Within DFT (PBEsol), α-PbO$_2$-type TiO$_2$ with 2 Zn and 4 Ta both substituting for Ti per 12 formula units (fully optimized lattice, most stable atomic arrangement found) (remark: the same calculation in r2SCAN+rVV10 missed its lab check; these methods wrongly put other TiO2 phases below rutile; the α-PbO2-type cell's phonons weren't tested) is found to have a total energy referenced to the rutile polymorph of -16.9 meV per formula unit.

anatase-phase TiO$_2$ with 2 Al substituted for Ti and 1 O atom removed in a cell of 12 formula units (one SQS supercell, lattice and ions fully relaxed) was studied in r2SCAN+rVV10 (remark: this method missed its lab check; these methods wrongly put other TiO2 phases below rutile), where its total energy referenced to the rutile polymorph equals -14.4 meV per formula unit.